Simulation summary

CrTiO3(OH) in Pmc21 was studied in HSE06, on the structure from r2SCAN+U, of the electrons alone, at long wavelengths, where its birefringence equals 0.222 and its refractive index equals 2.151.

Within HSE06, of the electrons alone, at long wavelengths, ZrO2 in C2/m is found to have a birefringence of 0.073 and a refractive index of 1.934. Measurements on ZrO2 (baddeleyite, P21/c) find a size of the birefringence of 0.07 (greatest minus least index). Measurements on ZrO2 (phase not stated) find a refractive index of 2.13.

Y2Cr2O7 in I41/a was studied in HSE06, on the structure from r2SCAN+U, of the electrons alone, at long wavelengths, where its birefringence equals 0.005 and its refractive index equals 2.427.

Within r2SCANh, of the electrons alone, at long wavelengths, orthorhombic In2Mo3O12 is found to have a birefringence of 0.024 and a refractive index of 1.694.

gamma-CoV2O6 in P-1 was studied in HSE06, on the structure from r2SCAN+U, of the electrons alone, at long wavelengths, where its birefringence equals 0.184 and its refractive index equals 2.262.

Within HSE06, on the structure from r2SCAN, of the electrons alone, at long wavelengths, CaFeOSe in Pnma is found to have a birefringence of 0.136 and a refractive index of 2.215.